Relaxed structures from a DFT study of As on Ga's site at the P core of the 30° Shockley partial in GaP (F-43m)

They can include metastable forms and reference structures, such as a clean host or a free molecule. Learned potentials proposed many of the starting structures, and made any amorphous part.

The defect in the dipole's cell (AsGa287P288, charge -1, net moment 1 μB), relaxed in r2SCAN:
576
Lattice="20.6184 -18.908 0.9328 19.5518 18.908 -0.8187 0 0 15.4207" pbc="T T T"
P 12.013 9.03 -0.361
Ga 27.62 9.835 -0.26
P 16.523 5.878 -0.192
Ga 18.755 6.664 -0.152
Ga 25.44 6.674 -0.192
P 18.736 9.025 -0.159
P 25.411 9.029 -0.19
Ga 14.256 9.815 -0.233
P 14.284 12.183 -0.202
Ga 23.286 3.529 -0.097
P 23.223 5.887 -0.146
Ga 20.964 9.811 -0.147
P 20.967 12.171 -0.107
Ga 16.527 12.966 -0.124
Ga 23.188 12.96 -0.126
P 16.59 15.328 -0.036
P 23.209 15.317 -0.043
Ga 18.832 16.131 -0.005
Ga 25.829 -2.747 0.221
Ga 12.491 -2.806 0.315
P 30.427 -3.45 0.383
Ga 10.309 -6.039 0.485
Ga 30.409 -5.838 0.472
P 10.337 -3.736 0.525
P 8.066 -6.737 0.597
Ga 5.862 -2.78 0.729
Ga 32.695 -2.702 0.827
P 5.862 -0.411 0.915
Ga 3.73 0.42 0.974
P 39.637 -0.408 1.075
Ga 37.436 0.395 1.127
P 32.869 -0.356 1.233
P 4.049 2.771 1.164
Ga 6.327 3.53 1.22
P 6.384 5.895 1.311
Ga 33.164 3.606 1.447
P 33.2 5.955 1.485
Ga 8.648 6.631 1.458
Ga 10.893 9.85 1.541
P 10.965 2.647 1.575
P 30.953 2.889 1.612
P 13.152 5.87 1.632
Ga 28.759 6.731 1.619
P 28.743 9.074 1.645
Ga 13.187 3.5 1.692
P 26.56 5.901 1.727
Ga 15.389 6.661 1.72
P 15.381 9.028 1.707
Ga 24.296 9.805 1.747
P 17.713 2.737 1.817
P 24.407 2.746 1.834
Ga 19.937 3.521 1.835
Ga 26.616 3.54 1.776
P 19.879 5.881 1.783
Ga 22.103 6.665 1.781
P 22.075 9.023 1.777
Ga 17.617 9.812 1.766
P 17.633 12.175 1.806
P 24.286 12.159 1.785
Ga 19.864 12.965 1.831
P 9.121 -0.645 1.855
P 28.891 -0.391 1.879
Ga 11.263 0.302 1.931
Ga 24.537 0.387 1.928
P 19.911 15.326 1.918
Ga 22.137 16.129 1.908
P 15.621 -0.41 1.982
P 22.328 -0.405 1.96
Ga 17.834 0.379 1.961
P 18.008 -16.143 2.128
Ga 20.231 -15.346 2.095
P 20.236 -3.546 2.097
Ga 15.769 -2.763 2.127
Ga 22.458 -2.762 2.099
P 20.296 -12.984 2.168
Ga 15.864 -12.181 2.227
Ga 22.529 -12.199 2.174
P 22.551 -9.836 2.199
Ga 24.788 -9.055 2.237
Ga 18.089 -9.044 2.204
P 18.069 -6.687 2.185
P 24.78 -6.692 2.211
Ga 20.292 -5.904 2.166
P 13.58 -3.592 2.239
P 26.976 -3.538 2.189
Ga 29.207 -2.71 2.233
Ga 30.942 0.63 2.243
P 15.869 -9.826 2.251
Ga 13.618 -5.937 2.28
Ga 27.017 -5.9 2.278
P 29.283 -9.885 2.368
Ga 11.42 -9.075 2.387
P 11.406 -6.733 2.422
P 31.533 -6.674 2.433
Ga 9.181 -2.926 2.408
Ga 6.948 -5.97 2.54
Ga 33.785 -5.916 2.648
P 6.957 -3.628 2.604
P 33.838 -3.552 2.736
Ga 36.103 -2.779 2.833
Ga 7.16 0.37 2.752
P 2.7 -0.41 2.902
Ga 0.513 0.402 2.941
P 36.335 -0.42 3.038
Ga 34.144 0.363 3.132
P 7.475 2.706 3.148
P 34.246 2.755 3.333
Ga 9.768 3.42 3.429
P 9.771 5.818 3.427
Ga 32.098 6.723 3.435
P 29.859 6.02 3.547
Ga 12.007 6.65 3.534
P 12.013 9.034 3.496
Ga 29.887 3.698 3.552
Ga 14.255 9.82 3.622
Ga 27.633 9.832 3.593
P 14.342 2.727 3.667
P 27.729 2.758 3.696
Ga 16.577 3.518 3.724
P 16.523 5.881 3.665
P 23.229 5.888 3.706
Ga 18.756 6.665 3.704
Ga 25.446 6.68 3.66
P 18.738 9.027 3.696
P 25.416 9.036 3.664
Ga 20.967 9.814 3.709
P 14.277 12.189 3.656
P 20.976 12.176 3.747
Ga 16.519 12.967 3.736
Ga 23.201 12.965 3.728
Ga 27.805 0.374 3.822
P 21.073 2.741 3.771
Ga 23.288 3.528 3.754
P 16.572 15.328 3.83
P 23.245 15.329 3.806
P 19.001 -0.406 3.88
P 25.611 -0.406 3.893
Ga 14.47 0.372 3.895
Ga 21.206 0.384 3.873
Ga 18.81 16.128 3.858
P 21.325 -16.138 4.02
Ga 23.566 -15.341 4.029
P 16.906 -3.553 4.047
P 23.591 -3.551 4.049
Ga 19.115 -2.762 4.015
P 12.239 -0.436 3.987
Ga 16.901 -15.348 4.072
P 16.961 -12.983 4.14
P 23.64 -12.98 4.106
Ga 19.184 -12.196 4.103
P 19.2 -9.834 4.129
Ga 21.428 -9.05 4.123
P 21.413 -6.691 4.102
Ga 16.956 -5.909 4.115
Ga 23.644 -5.91 4.123
Ga 12.446 -2.783 4.143
Ga 25.819 -2.756 4.082
Ga 25.886 -12.204 4.161
P 25.917 -9.835 4.178
Ga 14.763 -9.059 4.196
P 14.746 -6.711 4.188
P 28.174 -6.674 4.228
P 30.442 -3.447 4.233
P 12.548 -9.846 4.283
Ga 28.164 -9.056 4.27
Ga 30.414 -5.836 4.322
Ga 10.272 -5.923 4.351
P 10.239 -3.55 4.393
P 8.063 -6.726 4.451
Ga 5.924 -2.799 4.574
Ga 32.731 -2.734 4.669
P 6.121 -0.43 4.718
Ga 31.009 0.626 4.724
Ga 3.901 0.397 4.795
P 39.566 -0.41 4.957
Ga 37.37 0.397 5.016
P 4.077 2.762 5.011
P 33.058 -0.413 5.078
Ga 6.339 3.533 5.066
P 6.39 5.9 5.159
Ga 33.185 3.612 5.284
P 33.208 5.959 5.345
Ga 8.644 6.657 5.316
P 30.988 2.872 5.43
Ga 10.894 9.858 5.396
P 10.935 2.665 5.457
P 13.148 5.869 5.493
Ga 28.756 6.739 5.499
P 28.744 9.081 5.51
Ga 13.188 3.496 5.56
Ga 26.608 3.545 5.612
P 19.888 5.887 5.637
P 26.557 5.906 5.583
Ga 15.39 6.662 5.577
Ga 22.111 6.669 5.634
P 15.382 9.028 5.56
P 22.08 9.027 5.632
Ga 17.62 9.812 5.62
Ga 24.301 9.808 5.602
P 24.291 12.163 5.643
P 29.065 -0.341 5.725
P 17.731 2.744 5.668
P 24.402 2.747 5.688
Ga 19.953 3.528 5.688
P 17.638 12.175 5.658
Ga 19.869 12.966 5.683
P 15.686 -0.41 5.793
P 22.311 -0.408 5.822
Ga 17.885 0.387 5.785
Ga 24.51 0.387 5.805
P 19.921 15.328 5.763
Ga 22.149 16.133 5.751
P 17.992 -16.141 5.988
Ga 20.219 -15.342 5.956
P 20.291 -12.981 6.025
Ga 22.523 -12.19 6.032
P 18.07 -6.688 6.046
Ga 20.292 -5.906 6.025
P 20.236 -3.548 5.956
P 26.997 -3.519 6.04
Ga 15.786 -2.766 5.964
Ga 22.457 -2.764 5.957
Ga 11.172 0.348 5.973
Ga 15.87 -12.18 6.086
P 15.872 -9.827 6.118
P 22.551 -9.829 6.054
Ga 18.092 -9.045 6.064
Ga 24.789 -9.047 6.093
P 24.787 -6.682 6.065
Ga 13.625 -5.929 6.113
Ga 27.026 -5.886 6.128
P 13.586 -3.575 6.05
Ga 29.235 -2.678 6.081
P 29.281 -9.868 6.224
Ga 11.424 -9.081 6.216
P 11.417 -6.739 6.226
P 31.531 -6.668 6.289
Ga 6.955 -5.971 6.402
Ga 9.163 -2.892 6.418
Ga 33.781 -5.911 6.512
P 6.952 -3.626 6.489
P 33.825 -3.547 6.615
Ga 36.086 -2.767 6.701
P 2.745 -0.403 6.695
Ga 7.076 0.402 6.732
Ga 0.548 0.403 6.751
P 36.262 -0.403 6.938
P 7.457 2.738 7.013
P 9.162 -0.594 7.065
Ga 34.054 0.422 7.055
P 34.234 2.787 7.2
Ga 9.759 3.466 7.303
P 9.764 5.852 7.284
Ga 32.09 6.733 7.293
P 12.016 9.046 7.35
Ga 29.894 3.597 7.387
P 29.875 5.956 7.395
Ga 12.009 6.666 7.391
P 14.379 2.742 7.519
P 27.71 2.776 7.543
P 16.538 5.896 7.519
Ga 25.444 6.677 7.518
P 25.416 9.034 7.52
Ga 14.261 9.823 7.477
Ga 27.626 9.838 7.45
P 14.286 12.189 7.508
Ga 27.881 0.422 7.617
P 21.079 2.744 7.629
Ga 16.604 3.538 7.576
Ga 23.292 3.533 7.611
P 23.228 5.891 7.564
Ga 18.769 6.675 7.558
P 18.743 9.034 7.551
Ga 20.971 9.817 7.564
P 20.974 12.177 7.604
Ga 16.529 12.97 7.587
Ga 23.196 12.963 7.584
P 18.997 -0.402 7.737
P 25.668 -0.393 7.722
Ga 14.639 0.396 7.718
Ga 21.201 0.385 7.734
P 16.591 15.331 7.675
P 23.218 15.322 7.663
Ga 18.833 16.132 7.708
P 12.485 -0.445 7.76
P 21.334 -16.138 7.866
Ga 16.901 -15.345 7.936
Ga 23.574 -15.343 7.874
P 16.895 -3.546 7.905
P 23.6 -3.543 7.903
Ga 19.11 -2.759 7.87
Ga 25.83 -2.747 7.93
P 16.962 -12.982 8
P 23.641 -12.981 7.953
Ga 19.185 -12.194 7.963
Ga 25.887 -12.206 8.012
P 19.205 -9.833 7.986
P 25.916 -9.836 8.031
Ga 21.432 -9.048 7.981
P 14.728 -6.686 8.047
P 21.42 -6.687 7.958
Ga 16.948 -5.903 7.972
Ga 23.651 -5.903 7.978
Ga 12.501 -2.805 7.988
P 12.529 -9.819 8.147
Ga 14.75 -9.043 8.053
Ga 28.158 -9.042 8.123
P 28.168 -6.665 8.083
P 30.427 -3.448 8.093
Ga 10.323 -6.045 8.192
Ga 30.409 -5.834 8.18
P 10.351 -3.731 8.216
P 8.076 -6.731 8.306
Ga 5.873 -2.785 8.434
Ga 32.694 -2.701 8.537
P 5.92 -0.41 8.595
Ga 3.768 0.421 8.671
P 39.634 -0.408 8.794
Ga 37.434 0.395 8.842
P 32.866 -0.355 8.945
P 4.058 2.775 8.872
Ga 6.33 3.543 8.932
P 6.384 5.91 9.019
Ga 33.164 3.606 9.16
P 33.202 5.955 9.2
Ga 8.634 6.686 9.169
P 9.241 -0.576 9.342
P 10.992 2.721 9.278
P 30.952 2.89 9.324
P 13.169 5.901 9.342
Ga 28.762 6.741 9.331
Ga 10.895 9.863 9.252
Ga 13.225 3.539 9.405
P 26.563 5.908 9.438
Ga 15.407 6.682 9.431
P 15.39 9.044 9.417
P 28.748 9.088 9.359
P 24.409 2.75 9.545
P 17.741 2.752 9.525
Ga 19.96 3.536 9.544
Ga 26.618 3.545 9.487
P 19.893 5.895 9.494
Ga 22.116 6.677 9.492
P 22.087 9.036 9.488
Ga 17.626 9.823 9.476
Ga 24.309 9.822 9.458
P 17.641 12.185 9.516
P 24.305 12.179 9.494
Ga 19.872 12.972 9.542
P 28.888 -0.39 9.591
Ga 11.349 0.399 9.6
Ga 24.539 0.39 9.64
P 19.922 15.332 9.627
Ga 22.152 16.133 9.619
P 15.718 -0.398 9.672
P 22.329 -0.402 9.672
Ga 17.909 0.395 9.659
P 18.008 -16.143 9.84
Ga 20.231 -15.345 9.809
P 20.239 -3.543 9.809
Ga 15.789 -2.755 9.833
Ga 22.462 -2.759 9.81
P 20.296 -12.983 9.88
Ga 15.865 -12.18 9.94
Ga 22.528 -12.198 9.888
P 22.552 -9.835 9.911
Ga 24.788 -9.052 9.95
Ga 18.091 -9.043 9.916
P 18.072 -6.686 9.898
P 24.78 -6.689 9.923
Ga 20.294 -5.902 9.878
P 13.577 -3.538 9.945
P 26.975 -3.536 9.901
Ga 29.206 -2.709 9.944
P 15.871 -9.824 9.965
Ga 13.616 -5.9 9.986
Ga 27.016 -5.897 9.989
Ga 30.94 0.631 9.955
P 29.276 -9.847 10.076
Ga 11.42 -9.05 10.105
P 11.405 -6.696 10.148
P 31.535 -6.664 10.143
Ga 9.211 -2.853 10.075
Ga 6.97 -5.943 10.248
P 6.991 -3.593 10.307
Ga 33.787 -5.91 10.358
P 33.839 -3.548 10.446
Ga 7.25 0.395 10.4
Ga 36.104 -2.778 10.544
P 2.736 -0.406 10.603
Ga 0.538 0.402 10.647
P 36.333 -0.419 10.75
Ga 34.142 0.363 10.843
P 7.5 2.724 10.844
P 34.247 2.754 11.044
Ga 9.77 3.503 11.112
P 9.77 5.88 11.116
Ga 32.097 6.732 11.146
Ga 12.017 6.673 11.242
P 12.019 9.051 11.206
Ga 29.887 3.701 11.263
P 29.86 6.025 11.258
Ga 14.261 9.83 11.334
Ga 27.642 9.86 11.305
P 14.388 2.765 11.37
P 27.729 2.76 11.408
Ga 16.612 3.548 11.433
P 16.542 5.904 11.374
P 23.235 5.897 11.418
Ga 18.771 6.681 11.414
Ga 25.452 6.693 11.371
P 18.748 9.04 11.406
P 25.426 9.053 11.375
Ga 20.976 9.825 11.419
P 14.281 12.197 11.366
Ga 16.523 12.972 11.447
Ga 23.212 12.978 11.439
P 12.42 -0.34 11.542
Ga 27.803 0.376 11.534
P 21.079 2.747 11.486
Ga 23.293 3.535 11.467
P 20.986 12.186 11.457
P 16.577 15.332 11.54
P 23.266 15.34 11.515
P 19.009 -0.398 11.606
P 25.608 -0.404 11.607
Ga 14.614 0.423 11.568
Ga 21.213 0.389 11.591
Ga 18.817 16.13 11.567
P 21.332 -16.138 11.729
Ga 23.573 -15.344 11.741
Ga 19.118 -2.756 11.726
Ga 16.902 -15.348 11.783
P 23.643 -12.981 11.817
Ga 19.185 -12.195 11.815
P 19.202 -9.833 11.841
Ga 21.429 -9.049 11.835
P 21.414 -6.688 11.814
Ga 16.956 -5.903 11.826
Ga 23.645 -5.908 11.836
P 16.907 -3.546 11.76
P 23.591 -3.549 11.762
Ga 25.819 -2.755 11.795
P 16.963 -12.983 11.851
Ga 25.888 -12.202 11.875
P 25.918 -9.834 11.89
Ga 14.761 -9.042 11.903
P 14.741 -6.69 11.894
P 28.173 -6.667 11.942
P 30.442 -3.445 11.944
Ga 12.447 -2.705 11.861
P 12.547 -9.834 11.995
Ga 28.162 -9.047 11.989
Ga 30.414 -5.834 12.035
Ga 10.271 -5.828 12.069
P 10.22 -3.421 12.121
P 8.077 -6.69 12.165
Ga 5.949 -2.779 12.286
Ga 32.731 -2.733 12.38
P 6.204 -0.417 12.404
Ga 31.008 0.627 12.435
Ga 3.958 0.391 12.494
P 39.577 -0.409 12.658
Ga 37.379 0.398 12.722
P 4.089 2.759 12.718
P 33.056 -0.412 12.789
Ga 6.35 3.523 12.779
P 6.397 5.894 12.866
Ga 33.185 3.612 12.993
Ga 8.649 6.654 13.034
P 10.948 2.704 13.066
P 30.988 2.873 13.14
P 33.209 5.96 13.052
Ga 10.895 9.858 13.11
As 10.885 0.365 13.205
P 13.15 5.869 13.196
Ga 28.756 6.746 13.209
P 28.744 9.09 13.22
Ga 13.209 3.493 13.266
Ga 26.608 3.548 13.323
P 19.889 5.889 13.349
P 26.558 5.91 13.293
Ga 15.391 6.664 13.286
Ga 22.112 6.672 13.346
P 15.383 9.031 13.271
P 22.082 9.031 13.343
Ga 17.621 9.815 13.331
Ga 24.303 9.817 13.314
P 29.065 -0.341 13.436
P 17.731 2.747 13.383
P 24.401 2.749 13.401
Ga 19.952 3.53 13.403
P 17.64 12.177 13.368
P 24.296 12.172 13.356
Ga 19.872 12.969 13.392
P 15.675 -0.4 13.526
P 22.305 -0.405 13.544
Ga 17.875 0.389 13.514
Ga 24.506 0.389 13.52
P 19.926 15.33 13.472
Ga 22.156 16.136 13.459
P 17.996 -16.141 13.697
Ga 20.223 -15.343 13.665
P 20.293 -12.982 13.735
Ga 22.525 -12.192 13.742
Ga 20.29 -5.903 13.736
P 20.233 -3.545 13.67
Ga 15.774 -2.758 13.671
Ga 22.454 -2.762 13.67
Ga 15.87 -12.176 13.793
P 15.871 -9.822 13.821
P 22.552 -9.83 13.765
Ga 18.091 -9.041 13.773
Ga 24.791 -9.048 13.807
P 18.068 -6.684 13.757
P 24.788 -6.683 13.777
Ga 13.617 -5.905 13.819
Ga 27.027 -5.886 13.844
P 13.571 -3.552 13.765
P 26.997 -3.519 13.753
Ga 29.235 -2.678 13.793
P 29.282 -9.869 13.939
Ga 11.419 -9.057 13.92
P 11.407 -6.708 13.93
P 31.532 -6.668 14.001
Ga 6.958 -5.946 14.118
Ga 33.782 -5.91 14.224
P 6.961 -3.603 14.209
Ga 9.148 -2.763 14.21
P 33.827 -3.546 14.325
Ga 36.088 -2.767 14.41
P 2.762 -0.401 14.389
Ga 0.561 0.401 14.451
Ga 7.081 0.356 14.498
P 36.265 -0.403 14.644
P 7.441 2.709 14.723
Ga 34.057 0.421 14.763
P 34.235 2.787 14.908
Ga 9.755 3.372 14.997
P 9.771 5.79 14.98
Ga 32.09 6.733 14.997
P 9.132 -0.533 15.059
Ga 29.894 3.597 15.096
P 29.874 5.955 15.103
Ga 12.002 6.645 15.099
P 14.347 2.703 15.231
Ga 27.881 0.422 15.327
P 21.071 2.741 15.343
P 27.71 2.775 15.252
Ga 16.571 3.514 15.286
P 12.341 -0.505 15.444
P 25.669 -0.393 15.433
Ga 14.5 0.332 15.43
P 18.971 -0.402 15.469
Ga 21.181 0.382 15.455
P 21.338 -16.14 15.574
Ga 16.902 -15.344 15.644
Ga 23.58 -15.347 15.582
P 16.884 -3.542 15.616
P 23.6 -3.544 15.613
Ga 19.099 -2.759 15.583
P 16.962 -12.981 15.707
P 23.645 -12.984 15.662
Ga 19.185 -12.194 15.671
Ga 25.893 -12.215 15.721
P 19.204 -9.833 15.695
P 25.919 -9.843 15.742
Ga 21.431 -9.048 15.69
P 14.725 -6.688 15.748
P 21.419 -6.688 15.668
Ga 16.942 -5.9 15.682
Ga 23.649 -5.904 15.689
P 12.527 -9.819 15.844
Ga 28.162 -9.055 15.842
Ga 14.749 -9.043 15.756
P 28.17 -6.674 15.798
